DFT results

At the HSE06 level, monoclinic Ca6Ge2Se3S5 (Pm, No. 6) shows a calculated least direct gap of 1.32 eV, a density of 3.45 g/cm³ and an energy above competing phases of 39 meV/atom. According to r2SCAN+rVV10, orthorhombic UTeO5 (Ama2, No. 40) has a formation energy of -2.32 eV/atom. Measurements on UTeO5 (phase not stated) find a formation enthalpy of -1608.8 kJ/mol (298 K, third-law analysis using estimated entropy and heat capacity, emf). At the PBE level, PtCdSn (F-43m) shows a density of 10.53 g/cm³, an energy above competing phases of 0 meV/atom, a cohesive energy of 3.55 eV/atom and a states at Fermi level of 0.43 per eV per atom. According to r2SCAN+rVV10, RbBS2 (R3m) has a calculated band gap of 3.10 eV. At the a learned potential, quasi-harmonic to first order, on a structure that the potential relaxed and DFT didn't level, tetragonal LaTc2BeSi2 (P4/mmm, No. 123) shows a thermal expansion along c at 300 K by a learned potential of 11.0 10⁻⁶/K. According to PBEsol, LiIr (P-6m2) has a phonon-limited resistivity at 300 K along the best direction of 6.43 μΩ cm, a ratio of the highest to the lowest resistivity by direction of 250.55 and a resistivity at 300 K of a square wire 8 nm wide of 9.9 μΩ cm. According to r2SCAN+D4, orthorhombic CuZnSeBr (Pmmn, No. 59) has a density-of-states mass of the electrons of 0.18 mₑ, an electrons' least distance to the next band, among the states near their edge of 1.73 eV, an electron mass in the lightest direction of 0.14 mₑ, an electron mass in the heaviest direction of 0.24 mₑ, an electrons' distance to the next band at their edge of 1.89 eV and a density-of-states mass of the holes of 3.94 mₑ. According to HSE06, monoclinic RhTeI (C2/m, No. 12) has a calculated least direct gap of 1.32 eV.